Simulation summary

| Crystal | Space group | Theory | Result |
|---|---|---|---|
| CaCuHoS3 | Cmcm | r2SCAN meta-GGA | electron mass (along a) 0.38 m_e; electron mass (along c) 1.1 m_e; electron mass (along b) 1.3 m_e |
| Mg3MnO4 | Pmmm | r²SCAN+U | electron mass (along b) 0.36 m_e; electron mass (along c) 0.36 m_e; electron mass (along a) 0.37 m_e |
| Cs6NpO6 | R-3 | r2SCAN meta-GGA | electron mass (in the ab plane) 1.9 m_e; electron mass (along c) 1.2 m_e |
| AlF6GaMg | P312 | r2SCAN meta-GGA | electron mass (in the ab plane) 1.0 m_e; electron mass (along c) 1.4 m_e |
| AgAlCl6Tl2 | P-3m1 | r²SCAN+rVV10 | electron mass (in the ab plane) 0.69 m_e; electron mass (along c) 0.76 m_e |
| Ca2CoIrO6 | P21/c | r²SCAN+U | electron mass (at 17° from c) 6.7 m_e; electron mass (along b) 12 m_e; electron mass (at 17° from the normal to the bc plane) 15 m_e |
| Cu2F9LiRb3 | P-3m1 | r2SCAN meta-GGA | electron mass (in the ab plane) 14 m_e; electron mass (along c) 36 m_e |
| BNd3O9W | P63 | r2SCAN meta-GGA | electron mass (in the ab plane) 4.9 m_e; electron mass (along c) 2.0 m_e |